Relaxed structures from a DFT study of an O vacancy near the interface of amorphous La2O3 on amorphous SiO2

They can include metastable forms and reference structures, such as a clean host or a free molecule. Learned potentials proposed many of the starting structures, and made any amorphous part.

A periodic cell (La36O123Si35, charge -1, net moment 1 μB), relaxed in HSE06:
194
Lattice="11 0 0 0 11 0 0 0 26.0342" pbc="T T T"
Si 1.379 3.841 0.073
La 4.9 10.433 0.084
O 0.991 8.134 0.26
O 5.657 8.103 0.256
La 1.327 0.82 0.465
O 7.412 10.759 0.589
La 8.724 2.994 0.803
O 0.119 3.186 0.846
O 9.977 0.353 0.869
O 2.731 3.304 0.867
La 10.339 6.454 0.914
O 3.017 10.436 1.106
La 2.823 7.031 1.405
O 6.115 3.308 1.559
O 8.829 4.927 2.24
O 9.464 8.188 2.532
La 7.237 9.007 2.535
O 5.388 10.615 2.453
O 0.93 6.166 2.598
La 6.49 5.347 2.804
O 1.28 0.878 2.941
O 8.594 2.032 2.874
O 4.116 5.694 2.931
La 10.068 0.04 3.326
La 6.334 1.582 3.433
La 2.72 3.834 3.363
O 2.86 8.306 3.378
La 3.139 10.613 3.486
O 4.051 2.213 4.117
O 6.37 7.49 4.056
La 0.085 7.502 4.25
La 9.557 3.86 4.292
O 7.929 10.209 4.405
O 6.942 4.107 4.559
O 0.967 3.661 4.894
O 0.295 9.738 4.869
La 3.991 7.109 4.971
O 10.114 1.614 5.079
O 3.541 4.883 5.615
O 6.399 1.504 5.73
O 9.946 5.782 5.659
La 1.237 1.537 5.821
O 2.947 10.729 5.995
O 1.76 7.31 6.062
La 7.328 8.534 6.138
La 5.324 3.484 6.209
La 8.469 0.95 6.531
La 1.415 5.112 6.813
O 5.17 8.188 6.873
La 1.296 9.41 7.027
O 8.724 3.074 7.575
O 7.286 10.293 7.665
O 10.528 10.955 7.696
O 1.414 2.764 7.775
La 8.761 5.58 7.808
La 4.787 10.515 7.767
O 8.723 7.873 7.864
O 6.254 4.915 8.066
O 4.947 2.019 8.282
O 10.886 5.261 8.642
O 2.725 9.936 8.7
O 2.88 5.395 8.864
La 4.797 6.783 9.125
La 9.269 9.736 9.213
La 6.978 2.922 9.252
La 10.497 2.886 9.285
La 3.11 2.929 9.421
O 5.106 9.134 9.825
O 8.824 1.35 10.032
O 8.553 4.461 10.13
La 1.167 6.1 10.506
O 0.041 8.541 10.549
O 1.124 3.698 10.761
La 2.831 9.833 10.924
O 2.581 1.241 10.962
O 6.147 6.595 11.084
O 3.175 7.266 11.167
O 6.427 2.392 11.532
O 8.444 9.82 11.455
O 4.069 3.802 11.566
La 6.335 8.836 11.722
La 7.988 5.361 12.125
La 8.447 1.155 12.228
Si 5.32 3.175 12.408
O 4.83 10.559 12.416
La 1.941 2.632 12.617
O 10.576 6.271 12.607
La 10.233 8.754 12.698
O 10.895 1.567 12.93
La 4.186 6.091 12.929
O 5.97 4.451 13.136
O 1.525 9.766 13.078
O 8.718 3.383 13.247
O 1.849 5.124 13.183
O 4.582 2.081 13.412
O 8.145 7.573 13.384
Si 4.747 0.474 13.718
Si 0.47 5.67 13.827
O 5.655 7.748 13.881
O 9.525 10.728 13.995
Si 10.561 0.891 14.379
O 3.393 0.13 14.533
Si 2.002 10.278 14.521
O 6.147 0.336 14.573
O 10.674 4.503 14.626
Si 7.092 7.726 14.627
Si 9.348 3.541 14.721
O 0.75 6.905 14.905
O 0.91 0.345 15.113
O 9.871 2.091 15.262
O 3.315 6.525 15.277
O 7.374 9.148 15.387
O 2.2 9.008 15.492
O 8.236 4.158 15.71
O 7.302 6.572 15.73
Si 2.046 7.425 15.755
Si 6.761 10.546 15.871
Si 4.344 5.375 16.23
Si 7.068 5.102 16.439
O 7.873 0.437 16.642
O 3.179 4.304 16.834
O 5.526 10.303 16.879
O 2.028 7.304 17.376
O 4.517 6.409 17.541
O 1.058 2.88 17.706
Si 8.355 1.183 17.992
O 7.668 5.214 18.011
O 9.963 1.354 18.102
Si 2.49 3.55 18.069
O 7.652 2.623 18.177
Si 3.418 7.358 18.239
O 3.971 8.863 18.376
Si 5.217 9.859 18.391
O 3.492 2.367 18.55
Si 10.836 2.577 18.723
O 9.857 3.861 18.865
Si 8.234 3.981 18.869
O 6.553 9.163 19.042
O 4.833 0.179 19.246
O 7.903 0.353 19.292
O 2.094 4.524 19.32
Si 3.796 1.306 19.721
O 3.114 6.882 19.74
Si 7.639 9.936 19.968
O 2.446 0.566 20.218
O 0.41 2.208 20.208
O 9.084 9.232 20.214
O 7.774 4.035 20.427
Si 2.636 5.53 20.451
O 4.436 2.146 20.957
Si 1.14 1.036 21.059
O 3.903 4.793 21.119
O 0.393 8.252 21.141
O 0.072 10.838 21.163
Si 10.302 9.434 21.286
O 6.891 10.184 21.373
O 1.576 5.983 21.608
Si 4.463 3.487 21.846
Si 7.536 3.803 21.991
Si 1.413 7.513 22.16
O 2.929 8.136 22.169
O 5.953 3.805 22.326
O 1.694 1.534 22.505
O 8.103 2.373 22.54
O 9.608 9.387 22.735
O 8.174 5.005 22.843
Si 6.365 10.102 22.861
O 4.814 9.706 23.051
O 3.604 3.258 23.205
Si 3.915 8.399 23.402
O 6.449 0.543 23.586
O 0.903 7.764 23.673
O 7.22 9.014 23.69
Si 2.517 2.15 23.765
O 4.921 7.206 23.793
Si 7.599 1.66 23.915
Si 8.797 8.698 23.919
O 9.037 7.124 24.026
Si 8.322 5.688 24.296
O 8.831 0.88 24.643
O 1.433 2.97 24.669
O 0.964 10.316 24.743
O 3.392 1.278 24.806
O 3.078 8.717 24.765
Si 1.375 8.806 24.892
O 6.986 2.698 24.956
O 6.879 6 25.002
Si 5.512 6.84 25.285
O 9.195 4.91 25.36
O 9.208 9.31 25.35
La 4.867 3.492 25.749
Si 8.849 10.805 25.908
O 1.368 5.417 25.979
O 4.537 5.769 25.989

A periodic cell (La36O123Si35, charge -2), relaxed in HSE06:
194
Lattice="11 0 0 0 11 0 0 0 26.0342" pbc="T T T"
O 1.365 5.38 0.028
Si 1.389 3.802 0.118
La 4.915 10.425 0.073
O 1.05 8.09 0.197
O 5.64 8.077 0.266
La 1.314 0.768 0.449
O 7.417 10.692 0.574
La 8.734 2.967 0.837
O 9.98 0.293 0.889
O 0.132 3.114 0.865
O 2.741 3.256 0.902
La 10.353 6.463 0.934
O 3.033 10.431 1.08
La 2.848 7.028 1.444
O 6.141 3.291 1.567
O 8.857 4.897 2.282
O 5.4 10.632 2.426
O 9.423 8.157 2.519
La 7.191 8.979 2.547
O 0.931 6.236 2.636
La 6.504 5.32 2.827
O 1.247 0.794 2.907
O 8.605 1.997 2.889
O 4.119 5.647 2.942
La 2.713 3.794 3.417
O 3.035 8.335 3.363
La 10.055 10.997 3.359
La 6.355 1.554 3.479
La 3.157 10.65 3.491
O 4.053 2.151 4.083
O 6.379 7.443 4.088
La 9.529 3.801 4.35
La 10.953 7.435 4.311
O 7.872 10.189 4.39
O 6.933 4.048 4.557
O 0.942 3.606 4.945
O 0.199 9.644 4.91
La 3.993 7.084 4.99
O 10.071 1.56 5.12
O 3.524 4.826 5.608
O 9.881 5.741 5.685
O 6.397 1.488 5.778
La 1.165 1.499 5.969
O 1.738 7.267 6.03
O 2.872 10.734 5.995
La 5.321 3.478 6.248
La 7.321 8.553 6.16
La 8.464 0.97 6.638
La 1.412 5.084 6.852
O 5.15 8.206 6.882
La 1.28 9.347 7.04
O 8.743 3.105 7.592
O 7.263 10.283 7.692
O 10.555 10.962 7.701
O 8.799 7.911 7.824
La 4.773 10.523 7.796
O 1.369 2.779 7.863
La 8.745 5.599 7.851
O 6.265 4.902 8.042
O 4.915 2.034 8.293
O 10.876 5.305 8.664
O 2.717 9.892 8.693
O 2.885 5.403 8.832
La 4.771 6.847 9.179
La 6.949 2.949 9.269
La 9.293 9.736 9.253
La 10.469 2.948 9.427
La 3.098 2.966 9.483
O 5.102 9.202 9.849
O 8.729 1.349 9.998
O 8.568 4.43 10.165
La 1.176 6.177 10.499
O 0.058 8.626 10.545
O 1.137 3.801 10.799
O 6.346 6.692 10.919
La 2.832 9.856 10.943
O 2.526 1.277 10.975
O 3.188 7.298 11.108
O 6.324 2.452 11.523
O 8.438 9.841 11.495
O 3.951 3.802 11.668
La 6.339 8.841 11.754
La 7.948 5.42 12.139
La 8.324 1.175 12.204
O 4.84 10.604 12.424
Si 5.251 3.223 12.463
O 10.602 6.331 12.492
O 10.681 1.803 12.706
La 1.909 2.686 12.663
La 10.275 8.814 12.748
O 1.518 9.936 13.036
O 5.907 4.521 13.136
La 4.033 6.181 13.205
O 8.511 3.405 13.283
O 1.734 5.117 13.414
O 4.581 2.08 13.49
O 8.284 7.563 13.485
Si 4.755 0.463 13.763
Si 0.332 5.79 13.848
O 5.799 7.681 13.858
O 9.646 10.848 13.972
Si 10.56 1.136 14.195
Si 1.928 10.503 14.481
O 3.472 0 14.636
O 6.173 0.297 14.589
O 10.345 4.763 14.622
O 3.053 7.684 14.567
O 1.099 0.912 14.709
Si 9.185 3.623 14.723
Si 7.184 7.69 14.683
O 0.513 7.108 14.841
O 9.895 2.237 15.196
O 7.409 9.126 15.447
Si 1.822 7.866 15.523
O 1.449 9.465 15.626
O 8.072 4.038 15.803
O 7.337 6.533 15.799
Si 6.803 10.538 15.895
Si 4.56 5.148 16.198
Si 7.018 5.082 16.53
O 7.939 0.47 16.577
O 3.489 4.079 16.998
O 5.625 10.347 16.978
O 2.076 7.393 17.067
O 4.539 6.426 17.325
O 1.109 2.868 17.651
Si 8.415 1.142 17.961
O 10.02 1.332 18.046
Si 3.412 7.331 17.991
Si 2.595 3.366 18.094
O 7.663 5.156 18.084
O 7.693 2.555 18.259
O 4.006 8.807 18.295
Si 5.26 9.778 18.436
O 3.422 2.046 18.541
Si 10.899 2.543 18.676
O 9.906 3.816 18.865
Si 8.28 3.926 18.909
O 6.579 9.049 19.097
O 7.985 0.221 19.202
O 4.871 0.022 19.406
O 2.205 4.299 19.381
O 3.015 6.774 19.461
Si 3.803 1.149 19.807
Si 7.703 9.85 19.952
O 0.486 2.122 20.143
O 9.139 9.134 20.209
Si 2.706 5.481 20.344
O 2.485 0.411 20.387
O 7.853 3.996 20.476
O 4.414 2.155 20.931
Si 1.144 0.986 21.092
O 4.024 4.862 21.063
O 0.484 8.244 21.096
O 0.037 10.822 21.199
Si 10.347 9.374 21.282
O 7.023 10.194 21.374
O 1.647 5.948 21.505
Si 4.47 3.509 21.806
Si 7.556 3.76 22.026
Si 1.5 7.464 22.088
O 3.029 8.053 22.091
O 5.967 3.742 22.323
O 1.639 1.561 22.529
O 8.129 2.336 22.578
O 9.669 9.274 22.733
Si 6.433 10.065 22.834
O 8.162 4.967 22.896
O 4.882 9.651 22.947
O 3.56 3.313 23.137
Si 3.983 8.36 23.341
O 6.478 0.488 23.596
O 0.998 7.707 23.607
Si 2.515 2.19 23.748
O 7.266 8.965 23.673
O 4.977 7.174 23.786
Si 7.613 1.614 23.943
Si 8.836 8.639 23.927
O 9.068 7.067 24.074
Si 8.329 5.644 24.347
O 8.852 0.839 24.662
O 1.449 2.991 24.685
O 3.133 8.727 24.682
O 0.988 10.269 24.696
O 3.423 1.319 24.764
Si 1.432 8.765 24.831
O 6.984 2.642 24.982
O 6.896 5.974 25.062
Si 5.515 6.811 25.297
O 9.241 9.268 25.35
O 9.209 4.867 25.403
La 4.865 3.46 25.784
Si 8.861 10.752 25.919
O 4.519 5.744 25.974

A periodic cell (La72O247Si70, charge +2), relaxed in HSE06:
389
Lattice="11 11 0 -11 11 0 0 0 26.0342" pbc="T T T"
Si 1.333 3.859 0.067
La -6.128 10.411 0.119
La 4.883 10.423 0.101
Si 1.337 14.872 0.086
O -5.345 8.087 0.247
O 5.636 8.091 0.245
O 0.936 8.145 0.313
O 0.959 19.167 0.305
La -9.692 11.848 0.485
La 1.313 11.853 0.481
O -3.611 10.802 0.621
O 7.393 10.765 0.582
La -2.319 2.975 0.778
O 9.948 11.388 0.836
La -2.31 14.006 0.792
O 0.074 3.236 0.863
O 2.688 3.328 0.858
La -0.697 6.417 0.907
O -1.041 11.385 0.854
O 0.086 14.234 0.886
O 2.702 14.348 0.863
La -0.691 17.465 0.913
O -8.023 10.432 1.116
O 2.99 10.442 1.103
La 2.785 6.979 1.375
La 2.789 17.996 1.377
O -4.894 14.276 1.571
O 6.097 14.287 1.565
O -2.215 4.932 2.203
O -2.223 15.965 2.206
La -3.745 8.976 2.5
La 7.249 8.984 2.502
O -5.65 10.558 2.471
O 5.366 10.569 2.459
O 0.9 6.087 2.583
O -1.52 8.197 2.55
O 0.891 17.117 2.586
O -1.497 19.26 2.564
La -4.509 5.31 2.832
O 4.102 5.697 2.919
O -9.708 11.941 2.942
O 1.295 11.919 2.944
O -2.407 13.047 2.867
O 8.581 13.024 2.856
La -4.523 16.297 2.852
O 4.123 16.719 2.916
La 2.721 3.817 3.339
La 10.055 11.047 3.3
La -0.941 11.07 3.308
La 2.752 14.836 3.334
O 2.723 8.26 3.37
La -4.658 12.509 3.432
La 6.333 12.531 3.437
O 2.728 19.262 3.386
La -7.924 10.565 3.484
La 3.099 10.562 3.466
O 6.373 7.484 4.038
O -4.606 7.486 4.051
O -6.862 13.296 4.125
O 4.1 13.264 4.136
La -1.384 3.876 4.213
La 0.175 7.551 4.192
La -1.356 14.902 4.206
La 0.202 18.57 4.207
O -3.069 10.247 4.356
O 7.924 10.235 4.372
O -4.009 4.068 4.592
O -3.995 15.074 4.619
O 0.414 20.837 4.84
O 0.991 3.637 4.881
La -6.982 7.124 4.942
La 3.986 7.114 4.938
O 0.357 9.81 4.856
O 1.017 14.66 4.866
O -0.902 1.633 5.053
O -0.872 12.66 5.059
O 3.562 4.917 5.619
O -0.992 5.766 5.631
O 3.584 15.925 5.606
O -0.966 16.769 5.639
La 1.214 1.513 5.795
O -4.682 12.395 5.77
O 6.328 12.419 5.765
La 1.257 12.539 5.766
O 3.006 10.721 5.956
O -7.983 10.751 5.975
O 1.782 7.34 6.078
La 7.336 8.543 6.088
La -3.629 8.553 6.091
O 1.807 18.344 6.084
La -5.68 14.452 6.162
La 5.33 14.47 6.177
La -2.537 12.004 6.482
La 8.452 11.975 6.49
La 1.41 5.117 6.744
La 1.437 16.123 6.754
O -5.776 8.194 6.855
O 5.184 8.168 6.86
La 1.328 9.445 7.003
La 1.36 20.44 7.021
O -2.285 3.067 7.598
O -3.632 10.315 7.647
O 7.326 10.295 7.649
O -2.302 14.077 7.62
La -2.224 5.578 7.726
La -6.14 10.604 7.662
La 4.824 10.588 7.668
O -0.473 11.003 7.689
O 10.551 10.977 7.662
O 1.45 13.766 7.74
La -2.194 16.588 7.733
O 1.445 2.768 7.755
O -2.251 7.873 7.836
O -2.27 18.87 7.803
O -4.719 4.938 8.068
O -4.746 15.962 8.09
O -6.011 13.048 8.301
O 4.975 13.031 8.291
O -0.109 5.254 8.597
O -0.088 16.246 8.598
O -8.186 9.983 8.663
O 2.766 10.04 8.66
O 2.896 5.42 8.841
O 2.923 16.398 8.837
La -6.148 6.819 9.005
La 4.829 6.787 8.97
La 9.273 9.742 9.136
La -1.73 9.772 9.146
La -0.474 2.873 9.232
La -0.465 13.882 9.225
La 6.993 13.949 9.254
La -4.013 13.986 9.27
La 3.133 13.939 9.373
La -7.863 13.976 9.369
O 5.137 9.143 9.785
O -5.786 9.184 9.793
O 8.887 12.338 10.03
O -2.412 4.47 10.137
O -2.135 12.401 10.082
O -2.419 15.526 10.149
La 1.151 6.125 10.387
La 1.222 17.129 10.403
O 0.122 8.567 10.536
O 0.033 19.478 10.487
O 1.154 3.72 10.746
O 1.139 14.725 10.742
La -8.041 9.862 10.856
La 2.83 9.855 10.854
O -8.338 12.269 10.93
O 2.576 12.255 10.969
O 3.271 18.329 11.027
O -4.819 6.59 11.079
O 6.101 6.571 11.127
O 3.159 7.314 11.088
O 8.459 9.784 11.42
O -2.485 9.869 11.451
O 4.171 14.776 11.519
La 6.329 8.871 11.62
O 6.513 13.363 11.567
O -4.419 13.565 11.643
O -6.826 14.842 11.568
La -4.587 8.868 11.651
La -2.947 5.337 12.096
La -3.014 16.329 12.101
La 8.524 12.133 12.198
La -2.479 12.173 12.23
O 4.833 10.548 12.4
O -6.071 10.588 12.392
Si 5.388 14.153 12.408
Si -5.62 14.232 12.486
La 1.991 2.611 12.558
O -0.397 6.235 12.574
La -0.716 8.768 12.642
La 1.987 13.691 12.561
La -0.726 19.742 12.602
La 4.224 6.123 12.679
La 4.34 17.138 12.695
O -0.344 17.267 12.662
O 0.021 1.461 12.985
O -9.438 9.674 13.015
O -0.044 12.566 12.992
O 2.081 16.274 12.985
O -2.16 3.351 13.241
O 1.911 5.119 13.233
O 1.62 9.66 13.167
O 6.021 15.435 13.151
O -5.065 15.493 13.329
O -2.775 7.603 13.351
O -6.375 13.095 13.418
O 4.623 13.071 13.417
O -2.187 14.468 13.39
O -2.821 18.514 13.454
Si -6.227 11.484 13.696
Si 4.791 11.464 13.697
Si 0.71 16.666 13.717
Si 0.492 5.63 13.772
O -5.275 7.734 13.863
O 5.629 7.733 13.915
O -1.406 10.704 14.039
O 9.517 10.688 13.997
Si -0.381 0.78 14.408
O -7.633 11.154 14.435
Si -0.359 11.844 14.417
O 0.175 15.273 14.405
Si -8.936 10.17 14.45
O 6.198 11.287 14.542
Si -3.831 7.75 14.578
Si 7.071 7.757 14.588
Si 2.086 10.282 14.555
O 3.481 11.097 14.581
O -4.874 11.338 14.618
Si -1.546 3.475 14.713
O -0.273 4.518 14.673
Si -1.238 14.514 14.653
O 0.757 6.934 14.853
O 0.972 17.756 14.934
O 3.316 6.45 15.232
O -10.097 11.087 15.161
O 0.985 11.303 15.168
O -1.009 2.042 15.283
O -8.491 8.86 15.315
O -0.985 13.074 15.334
O -3.597 9.148 15.393
O 3.555 17.329 15.397
O 7.356 9.087 15.476
Si 2.034 7.481 15.613
O 2.283 9.028 15.631
O -2.699 4.079 15.697
O -3.552 6.579 15.678
Si 2.262 18.333 15.727
O -1.99 15.471 15.822
O -3.764 17.534 15.774
Si -4.259 10.52 15.883
Si 6.762 10.533 15.868
O 5.683 15.75 16.171
Si -3.727 5.136 16.357
Si -2.98 16.43 16.521
Si 4.272 16.402 16.579
Si 3.405 5.729 16.676
O -3.161 11.437 16.66
O 7.862 11.407 16.665
O 2.924 4.245 16.841
O -5.492 10.237 16.887
O 5.499 10.327 16.866
O 3.165 15.276 16.951
O 2.251 6.971 17.265
O 2.121 18.316 17.341
O 4.504 6.288 17.712
O 1.022 13.862 17.732
O 0.931 2.804 17.797
O 4.513 17.4 17.828
O -3.372 5.166 17.955
Si 8.265 12.146 18.042
Si -2.676 12.181 17.998
O -1.069 12.331 18.139
O -3.325 13.684 18.092
O -3.173 16.252 18.072
O -1.133 1.289 18.217
Si 2.316 3.483 18.19
O 7.57 13.596 18.179
Si 2.429 14.524 18.177
Si 3.506 7.401 18.434
O 3.957 8.892 18.35
Si -5.795 9.883 18.424
Si 5.23 9.917 18.387
Si 3.37 18.413 18.389
O -7.052 8.896 18.497
O -7.564 13.431 18.621
O 3.431 13.355 18.648
Si -0.287 2.514 18.838
Si -0.161 13.512 18.779
O -1.241 3.818 18.933
Si -2.863 3.947 18.889
O 6.513 9.121 19.011
O -1.129 14.813 18.981
Si -2.731 14.909 18.968
O -4.462 9.21 19.084
O -6.189 11.245 19.204
O 1.979 4.625 19.293
O 4.815 11.189 19.266
O 7.754 11.33 19.326
O -3.178 11.437 19.325
O 1.992 15.54 19.367
O 3.017 6.92 19.837
Si -7.235 12.314 19.765
Si 3.779 12.295 19.811
O 2.909 17.924 19.827
Si 7.58 9.89 19.993
Si -3.396 10.005 20.016
O 9.045 9.227 20.194
O -1.945 9.31 20.222
O -8.593 11.58 20.22
O 0.443 13.148 20.234
O 0.358 2.2 20.295
O 2.461 11.501 20.3
O -3.374 4.062 20.411
O -3.333 15.02 20.435
Si 2.52 5.524 20.531
Si 2.526 16.529 20.531
O -6.581 13.143 20.99
O 4.424 13.151 21.02
O 3.802 4.752 21.084
Si -9.892 12 21.11
Si 1.149 11.988 21.13
O 3.837 15.794 21.103
O 0.317 8.229 21.175
O 0.067 10.813 21.221
O 0.306 19.198 21.182
O 0.055 21.793 21.155
Si -0.751 9.437 21.332
Si -0.752 20.408 21.301
O 6.789 10.05 21.373
O -4.145 10.252 21.412
O 1.474 5.974 21.667
O 1.488 16.944 21.709
Si -6.599 14.488 21.879
Si 4.411 14.519 21.886
Si -3.535 3.826 21.998
Si -3.537 14.795 22.031
Si 1.32 7.517 22.233
O 2.847 8.109 22.215
Si 1.33 18.494 22.231
O 2.845 19.115 22.207
O -5.121 14.873 22.333
O 5.891 14.865 22.368
O -9.32 12.488 22.537
O -3.004 13.34 22.514
O 8.033 13.383 22.501
O 1.682 12.526 22.552
O -1.488 20.415 22.723
O -2.845 5.02 22.813
O -1.466 9.392 22.76
O -2.842 15.986 22.831
Si -4.705 10.113 22.89
Si 6.293 10.072 22.881
O -6.257 9.702 23.015
O 4.738 9.692 23.082
O -7.47 14.272 23.215
O 3.533 14.308 23.226
Si -7.142 8.397 23.416
Si 3.849 8.379 23.443
O 6.398 11.544 23.522
O -4.636 11.543 23.64
O 0.811 7.777 23.731
O -3.849 9.021 23.707
O 7.157 9.019 23.74
O 0.822 18.789 23.73
O -6.119 7.215 23.788
O 4.869 7.188 23.792
Si -8.524 13.14 23.801
Si 2.484 13.176 23.809
Si -3.464 12.65 23.926
Si 7.553 12.647 23.88
Si -2.258 19.702 23.927
O -2.029 7.131 24.045
Si -2.275 8.703 23.95
O -2.01 18.129 23.977
Si -2.722 5.679 24.286
Si -2.701 16.69 24.286
O -2.22 11.877 24.629
O 8.782 11.853 24.593
O 1.372 2.95 24.681
O 1.374 13.968 24.698
O -7.963 8.716 24.786
O 3.017 8.68 24.806
O -10.061 10.345 24.76
O 0.935 10.329 24.77
O -7.624 12.296 24.834
O 3.383 12.318 24.835
Si 1.319 8.816 24.95
O -4.04 13.733 24.934
O 6.95 13.678 24.931
Si 1.335 19.834 24.934
O -4.178 5.955 24.974
O -4.149 16.992 24.973
O -1.841 4.892 25.334
Si -5.522 6.83 25.274
Si 5.487 6.825 25.28
O -1.817 15.925 25.344
O -1.856 9.318 25.376
O 9.184 9.301 25.354
La -6.156 14.477 25.783
La 4.854 14.498 25.754
O 1.337 5.431 25.926
Si -2.184 10.827 25.918
Si 8.824 10.81 25.887
O 4.515 5.75 25.981
O 1.326 16.446 25.952
O 4.485 16.772 25.97
